Calculated properties

formula & symmetry & functional & result \\
\hline
ScHSe & P$\bar{6}$m2 & diffusion Monte Carlo on cohesion (with LDA's fixed nodes, against r2SCAN+rVV10) & correction by diffusion Monte Carlo to the cohesive energy -0.19 eV per atom; lowering of the cohesive energy by diffusion Monte Carlo 0.19 eV per atom \\
ordered Cs$_{0.5}$Rb$_{0.5}$I & R$\bar{3}$m & diffusion Monte Carlo on cohesion (with LDA's fixed nodes, against r2SCAN) & correction by diffusion Monte Carlo to the cohesive energy 0.14 eV per atom \\